First-principles data

DFT-HSE06 run on La- and H-doped o-HfO2 (Pca2₁), La on 3.12% of cation sites and H on 1.56% of anion sites, fully relaxed, single Hf31LaO63H SQS (remark: not checked against measurements) finished: calculated electronic band gap (counting any defect levels) = 5.91 eV
RPBE on rescaled r2SCAN geometries run on moly disilicide (MoSi2) in No. 139, S bound to the Si vacancy, S coordination: 5 Mo + 9 Si, vacancy E_f included, S ref.: H2S with H2 evolved, Si ref.: pure element (remark: not checked against measurements; vacancy energies converge slowly with the cell's size in this crystal) finished: solution energy E_sol excluding zero-point energy = 2.03 eV, energy of solution corrected for zero-point vibrations using r2SCAN frequencies = 1.95 eV